Calculated properties

Calculations on the recoil ejection of GeCl from the surface of clean Ge(100)-p(2×2) buckled-dimer surface after addition of 3.1 HCl per nm² (6.964 eV of recoil energy imparted along the outward normal to the entire GeCl moiety, attached via 3 Ge–Ge bonds with its Ge lying 2.03 Å beneath the topmost atom, 1.28 nm² simulation cell, 0 K, single run) with r2SCAN molecular dynamics yield a magnetic moment within the GeCl's atomic spheres (at 16.19 fs) of 0.00 μB, a magnetic moment within the GeCl's atomic spheres (at 31.59 fs) of 0.00 μB, a magnetic moment within the GeCl's atomic spheres (at 51.39 fs) of 0.00 μB, a magnetic moment within the GeCl's atomic spheres (at 73.39 fs) of 0.04 μB, a magnetic moment within the GeCl's atomic spheres (at 97.59 fs) of 0.02 μB and a magnetic moment within the GeCl's atomic spheres (at 128.39 fs) of 0.00 μB.